Calculated properties

Calculations on a neutral Cu vacancy (V_Cu) in scandium copper silicide Sc3Cu4Si4 (space group C2/m, no. 12) (33-atom cell, from the pure elements) with DFT (r2SCAN) yield an E_form of 1.44 eV.

With DFT-PBEsol, we obtain for the gadolinium vanadium oxide GdV2O4 (space group I41/amd, no. 141) (remark: not the ground state) an a-axis length of 6.735 Å and a lattice constant c of 6.779 Å.

With hybrid DFT (HSE06), we obtain for Zn substituting for Cu (Zn_Cu) in barium copper cadmium sulfide Ba2Cu2Cd2S5 (space group C2/m, no. 12) (1 in 6) (remark: doubtful: it includes the strain energy of another functional's geometry) a ΔE_sub of 0.87 eV.

Calculations on a neutral Co vacancy (V_Co) (next to 6 Al, 6 Co and 2 Ge) in cobalt aluminum germanide Co4Al3Ge (space group Pmmm, no. 47) (32-atom cell) with hybrid DFT (HSE06) yield a density of states within about 0.4 eV of the Fermi energy of 0.263 states/eV per atom, a spin polarization near the Fermi level of 7.07 %, a net spin magnetization integrated over the cell of 10.44 μ_B and a largest single-site spin moment (m_max) of 1.055 μ_B.